Compound & Space group & System & Theory & Remark & Result \\
\hline
Sn3SiGe4 & Cm & neutral Ge vacancy (site 1 of 8), 48-atom cell & GGA-PBEsol & doubtful: a label or description may not fit the structure that was computed & N(E) within ~0.4 eV of E$_{F}$ 0.199 states/eV per atom \\
cubic YGaF$_{6}$ & Fm$\bar{3}$m, #225 & - & HISS & doubtful & directionally averaged hole effective mass (harmonic mean) 3.598 m_0 \\
tetragonal Mn$_{2}$FeB$_{2}$ & P4/mbm, #127 & (101) slab, 6.4 Å slab & PBEsol+DMFT & - & maximum long-time d-shell magnetic moment in the paramagnetic phase 3.412 μB; maximum equal-time d-shell moment 3.603 μB \\
tetragonal TiCu$_{2}$Sb & P4/mmm, #123 & - & SG4 & - & N(E) within ~0.4 eV of E$_{F}$ 0.492 states/eV per atom \\